Computed values

- gaseous Fe(dmbd), name: (2,3-dimethylbutadiene)iron: binary-encounter-Bethe (BEB) theory on Hartree-Fock orbitals with an ωB97M-V threshold (remark: not checked against measurements; its ionization threshold is unsure; Hartree-Fock's electronic state may differ from DFT's) σ_max (total electron-impact ionization) 18.1 Å², electron energy at the ionization cross section maximum 74 eV
- gaseous n-C3F7, name: heptafluoropropyl radical: binary-encounter-Bethe (BEB) theory on Hartree-Fock orbitals with an ωB97M-V threshold σ_max (total electron-impact ionization) 10.3 Å²
- gaseous SiMe3(NC4H8), name: trimethyl(pyrrolidino)silane: binary-encounter-Bethe (BEB) theory on Hartree-Fock orbitals with an ωB97M-V threshold (remark: not checked against measurements) σ_max (total electron-impact ionization) 23.9 Å², electron energy at the ionization cross section maximum 74 eV
- gaseous SnMe2F2, name: difluorodimethyltin: binary-encounter-Bethe (BEB) theory on Hartree-Fock orbitals with an ωB97M-V threshold (remark: not checked against measurements) σ_max (total electron-impact ionization) 10.2 Å², electron energy at the ionization cross section maximum 88 eV
- gaseous Rh(C5Me5)(CO)2, name: dicarbonyl(pentamethylcyclopentadienyl)rhodium: binary-encounter-Bethe (BEB) theory on Hartree-Fock orbitals with an ωB97M-V threshold (remark: not checked against measurements; Hartree-Fock's electronic state may differ from DFT's) σ_max (total electron-impact ionization) 33.1 Å², electron energy at the ionization cross section maximum 80 eV
- gaseous Al(C5Me5)Me2, name: dimethyl(pentamethylcyclopentadienyl)aluminium: binary-encounter-Bethe (BEB) theory on Hartree-Fock orbitals with an ωB97M-V threshold (remark: not checked against measurements) σ_max (total electron-impact ionization) 32.6 Å², electron energy at the ionization cross section maximum 72 eV
- gaseous La(NH2), name: amidolanthanum: binary-encounter-Bethe (BEB) theory on Hartree-Fock orbitals with an ωB97M-V threshold (remark: not checked against measurements; its ionization threshold is unsure; Hartree-Fock's electronic state may differ from DFT's) σ_max (total electron-impact ionization) 11.1 Å², electron energy at the ionization cross section maximum 42 eV
- gaseous ZrCl4(NH3), name: amminetetrachlorozirconium: binary-encounter-Bethe (BEB) theory on Hartree-Fock orbitals with an ωB97M-V threshold (remark: not checked against measurements; Hartree-Fock's electronic state may differ from DFT's) σ_max (total electron-impact ionization) 18.7 Å², electron energy at the ionization cross section maximum 73 eV
- gaseous TiMeCl, name: chloro(methyl)titanium: binary-encounter-Bethe (BEB) theory on Hartree-Fock orbitals with an ωB97M-V threshold (remark: not checked against measurements; Hartree-Fock's electronic state may differ from DFT's) σ_max (total electron-impact ionization) 10.3 Å², electron energy at the ionization cross section maximum 70 eV
- gaseous SnCl2(NHMe2), name: dichloro(dimethylamine)tin: binary-encounter-Bethe (BEB) theory on Hartree-Fock orbitals with an ωB97M-V threshold (remark: not checked against measurements) σ_max (total electron-impact ionization) 17.9 Å², electron energy at the ionization cross section maximum 68 eV
- gaseous GeCl3(OiPr), name: trichloro(isopropoxy)germane: binary-encounter-Bethe (BEB) theory on Hartree-Fock orbitals with an ωB97M-V threshold (remark: not checked against measurements) σ_max (total electron-impact ionization) 20.2 Å², electron energy at the ionization cross section maximum 76 eV
- gaseous SiF2(NH2), name: amidodifluorosilicon: binary-encounter-Bethe (BEB) theory on Hartree-Fock orbitals with an ωB97M-V threshold (remark: not checked against measurements) σ_max (total electron-impact ionization) 6.65 Å², electron energy at the ionization cross section maximum 96 eV
- gaseous SbF4, name: antimony tetrafluoride: binary-encounter-Bethe (BEB) theory on Hartree-Fock orbitals with an ωB97M-V threshold (remark: not checked against measurements) σ_max (total electron-impact ionization) 6.65 Å², electron energy at the ionization cross section maximum 116 eV
- gaseous TeOCl2, name: dichlorooxotellurium: binary-encounter-Bethe (BEB) theory on Hartree-Fock orbitals with an ωB97M-V threshold (remark: not checked against measurements) σ_max (total electron-impact ionization) 11.1 Å², electron energy at the ionization cross section maximum 75 eV
- gaseous BMe, name: methylboron: binary-encounter-Bethe (BEB) theory on Hartree-Fock orbitals with an ωB97M-V threshold (remark: not checked against measurements) σ_max (total electron-impact ionization) 5.25 Å², electron energy at the ionization cross section maximum 66 eV
- gaseous Ir(PMe3), name: (trimethylphosphine)iridium: binary-encounter-Bethe (BEB) theory on Hartree-Fock orbitals with an ωB97M-V threshold (remark: not checked against measurements; Hartree-Fock's electronic state may differ from DFT's) σ_max (total electron-impact ionization) 19.5 Å², electron energy at the ionization cross section maximum 68 eV
- gaseous IrMeCl2, name: dichloro(methyl)iridium: binary-encounter-Bethe (BEB) theory on Hartree-Fock orbitals with an ωB97M-V threshold (remark: not checked against measurements; Hartree-Fock's electronic state may differ from DFT's) σ_max (total electron-impact ionization) 13.9 Å², electron energy at the ionization cross section maximum 75 eV
- gaseous BCl2(NHtBu), name: (tert-butylamino)dichloroborane: binary-encounter-Bethe (BEB) theory on Hartree-Fock orbitals with an ωB97M-V threshold (remark: not checked against measurements) σ_max (total electron-impact ionization) 19.8 Å², electron energy at the ionization cross section maximum 76 eV
- gaseous BrNO, name: nitrosyl bromide: binary-encounter-Bethe (BEB) theory on Hartree-Fock orbitals with an ωB97M-V threshold (remark: not checked against measurements) σ_max (total electron-impact ionization) 6.76 Å², electron energy at the ionization cross section maximum 74 eV
- gaseous BMeI, name: iodo(methyl)boron: binary-encounter-Bethe (BEB) theory on Hartree-Fock orbitals with an ωB97M-V threshold (remark: not checked against measurements) σ_max (total electron-impact ionization) 10.3 Å², electron energy at the ionization cross section maximum 60 eV
- gaseous IrH(CO)3, name: tricarbonylhydridoiridium: binary-encounter-Bethe (BEB) theory on Hartree-Fock orbitals with an ωB97M-V threshold (remark: not checked against measurements; Hartree-Fock's electronic state may differ from DFT's) σ_max (total electron-impact ionization) 13.6 Å², electron energy at the ionization cross section maximum 88 eV
- gaseous InMe(SiMe3), name: methyl(trimethylsilyl)indium: binary-encounter-Bethe (BEB) theory on Hartree-Fock orbitals with an ωB97M-V threshold (remark: not checked against measurements) σ_max (total electron-impact ionization) 19.9 Å², electron energy at the ionization cross section maximum 68 eV
- gaseous MoF5(NH2), name: amidopentafluoromolybdenum: binary-encounter-Bethe (BEB) theory on Hartree-Fock orbitals with an ωB97M-V threshold (remark: not checked against measurements; Hartree-Fock's electronic state may differ from DFT's) σ_max (total electron-impact ionization) 10.0 Å², electron energy at the ionization cross section maximum 118 eV
- gaseous SnF, name: tin monofluoride: binary-encounter-Bethe (BEB) theory on Hartree-Fock orbitals with an ωB97M-V threshold σ_max (total electron-impact ionization) 5.06 Å²
- gaseous ZnH(OiPr), name: hydrido(isopropoxo)zinc: binary-encounter-Bethe (BEB) theory on Hartree-Fock orbitals with an ωB97M-V threshold (remark: not checked against measurements) σ_max (total electron-impact ionization) 12.9 Å², electron energy at the ionization cross section maximum 82 eV
- gaseous C2HCl3, name: trichloroethylene: binary-encounter-Bethe (BEB) theory on Hartree-Fock orbitals with an ωB97M-V threshold σ_max (total electron-impact ionization) 12.7 Å²
- gaseous GaCl2(OSiMe3), name: dichloro(trimethylsiloxo)gallium: binary-encounter-Bethe (BEB) theory on Hartree-Fock orbitals with an ωB97M-V threshold (remark: not checked against measurements) σ_max (total electron-impact ionization) 21.1 Å², electron energy at the ionization cross section maximum 76 eV
- gaseous Ru(cod)(CO)3, name: tricarbonyl(1,5-cyclooctadiene)ruthenium: binary-encounter-Bethe (BEB) theory on Hartree-Fock orbitals with an ωB97M-V threshold (remark: not checked against measurements; Hartree-Fock's electronic state may differ from DFT's) σ_max (total electron-impact ionization) 31.0 Å², electron energy at the ionization cross section maximum 82 eV
- gaseous Rh(acac)(CO), name: (acetylacetonato)(carbonyl)rhodium: binary-encounter-Bethe (BEB) theory on Hartree-Fock orbitals with an ωB97M-V threshold (remark: not checked against measurements; Hartree-Fock's electronic state may differ from DFT's) σ_max (total electron-impact ionization) 22.0 Å², electron energy at the ionization cross section maximum 84 eV
- gaseous CdH2, name: cadmium dihydride: binary-encounter-Bethe (BEB) theory on Hartree-Fock orbitals with an ωB97M-V threshold (remark: not checked against measurements) σ_max (total electron-impact ionization) 5.10 Å², electron energy at the ionization cross section maximum 73 eV
- gaseous Nb(OMe)3, name: trimethoxoniobium: binary-encounter-Bethe (BEB) theory on Hartree-Fock orbitals with an ωB97M-V threshold (remark: not checked against measurements; Hartree-Fock's electronic state may differ from DFT's) σ_max (total electron-impact ionization) 18.4 Å², electron energy at the ionization cross section maximum 80 eV
- gaseous InMe(SMe), name: (methanethiolato)(methyl)indium: binary-encounter-Bethe (BEB) theory on Hartree-Fock orbitals with an ωB97M-V threshold (remark: not checked against measurements) σ_max (total electron-impact ionization) 14.2 Å², electron energy at the ionization cross section maximum 67 eV